Calculated properties

When the (100) surface of ZrMoSi [Pnma] (6.9 Å film) is calculated with HISS, the calculated bandgap energy is 0.00 eV.

We ran PBEsol on the Al2AsSb (010) surface [R-3m] (slab thickness = 3.8 Å) and found that its ⟨dNN⟩ is 2.488 Å, its height difference between the highest and lowest nuclei in the film is 2.715 Å and its shortest interatomic distance is 2.438 Å.

We ran SevenNet-l3i5 (machine-learned potential) on CdSr3CaO5 [Cm] and found that its formation energy from the elements is -2.42 eV/atom.

When aluminum replacing germanium (site 3 of 4) in Ge4C [R-3m] (1/24 substitution) is calculated with r2SCAN, the DOS within ~0.4 eV of EF is 0.090 states/eV per atom.

When the Pt2Te (0001) surface [P6_3/mmc] (slab thickness = 13.0 Å) is calculated with r2SCAN, the DOS within ~0.2 eV of EF is 0.334 states/eV per atom.

We ran rVV10 on the MgCdO2 (100) surface [Pmmn] (slab thickness = 9.4 Å) and found that its conduction band minimum below the vacuum level is 4.69 eV.

When selenium replacing sulfur (4-fold site) in Pb2CdS3 [Imm2] (1/15 substitution) is calculated with r2SCAN, the lattice parameter along the a axis is 4.185 Å, the lattice parameter b is 17.25 Å, the c-axis length is 4.235 Å, the mean distance between the dopant and its 4 nearest neighbours is 2.839 Å and the volume change per atom is -0.120 %.

We ran HISS on nickel replacing ruthenium in TaRuCu2 [I4/mmm] (1/9 substitution) and found that its DOS within ~0.4 eV of EF is 0.256 states/eV per atom.

We ran PBEsol on the La2Rh (11-20) surface [R-3m] (slab thickness = 6.4 Å) and found that its calculated bandgap energy is 0.00 eV.

We ran PBEsol on the TaMo (100) surface [P4/nmm] (slab thickness = 8.0 Å) and found that its DOS within ~0.2 eV of EF is 1.043 states/eV per atom.

When the Pb3Sn2Se2Te3 (11-20) surface [R3m] (slab thickness = 4.4 Å) is calculated with HSEsol, the valence band maximum below the vacuum level is 5.07 eV.

When rhenium at a substitutional site (site 2 of 3) in open-framework Si (Si24) [Cmcm] (1/36 substitution) is calculated with r²SCAN+rVV10, the substitutional energy is 3.28 eV.

We ran vdW-DF-cx on Mg2RuCoSb2 [C2/c] and found that its DOS within ~0.4 eV of EF is 0.585 states/eV per atom, its spin polarisation in the vicinity of the Fermi level is -0.52 % and its largest atomic spin magnetic moment is 0.456 μ_B.

When a neutral gold-on-lanthanum antisite defect in La2Pt2Au [P4/mbm] (cell size N_atoms = 30) is calculated with PBEsol, the DOS within ~0.4 eV of EF is 0.498 states/eV per atom.

We ran LDA on a neutral missing magnesium atom (site 3 of 3) in CaMg6Cu6 [C2/m] (cell size N_atoms = 26) and found that its DOS within ~0.4 eV of EF is 0.407 states/eV per atom.

When the LiO2 (001) surface [Pbca] (slab thickness = 7.4 Å) is calculated with SevenNet-0 (machine-learned potential), the specific surface energy is 0.37 J/m^2.